First-principles data

With transition-state theory on rev-vdW-DF2//r²SCAN+rVV10, we obtain for the reaction [CHO2]* + Ru(EtCp)2 → EtCp* + [CHO2]Ru(EtCp) (Ru(EtCp)2 = bis(ethylcyclopentadienyl)ruthenium) at a full inhibitor layer of HCOOH (bound by HCOOH + OH* → CHO2* + H2O; 1.4 per nm²) on SiOCH model surface of methylated a-SiO₂ (2.8 Si-CH₃/nm², 1.4 OH/nm²) (1.45 nm² slab cell, gas phase at 10 Pa) (remark: not checked against measurements; one patch of a glass that a learned potential made; the slab may have a lower form; with estimated vibrations) a Arrhenius activation energy of desorption of the gaseous product (250 °C) of 0.93 eV and a log10 of the rate constant of desorption of the gaseous product in s⁻¹ (250 °C) of 7.9.